Calculations on an unsupported (001) nanosheet comprising 6 cationic layers of t-Hf0.5Zr0.5O2 (P42/nmc) (cations ordered in alternating Hf and Zr planes, 1 H2O added to each face of the 26 Å² surface cell, Miller indices for a 3.6 × 3.6 × 5.2 Å cell) with r2SCAN+rVV10 (remark: not checked against measurements; the film left that phase as it relaxed, and what it became depends on the search; sensitive to the arrangement of H) yield an average bond length d_avg of O coordinated to 2 metal atoms at the surface with lower E_vac of 2.00 angstrom, a mean Bader partial charge of O with cation coordination number 2 at the lower-vacuum-level termination of -1.24 e, an average bond length d_avg of O coordinated to 3 metal atoms at the surface with lower E_vac of 2.14 angstrom, a mean Bader partial charge of O with cation coordination number 3 at the lower-vacuum-level termination of -1.35 e, a mean bond distance of OH bridging 2 cations on the side with the lower vacuum level of 2.16 angstrom and an avg. Bader charge of 2-fold cation-coordinated OH on the slab face with lower E_vac of -0.68 e.
With r2SCAN+rVV10, we obtain for a free-standing (001) film of 6 cation layers cut from monoclinic (P21/c) HfO2 (with 3 H2O taken up on each face per 26 Å² cell) (remark: not checked against measurements) an average metal–oxygen bond distance for surface O bonded to 2 cations of 2.03 angstrom, an average Bader charge of surface O_2c of -1.28 e, an average metal–oxygen bond distance for surface O bonded to 3 cations of 2.09 angstrom, an average Bader charge of surface O_3c of -1.31 e, an average bond length of surface OH bridging 2 metal atoms of 2.16 angstrom and an average Bader charge of surface OH bonded to 2 cations of -0.69 e.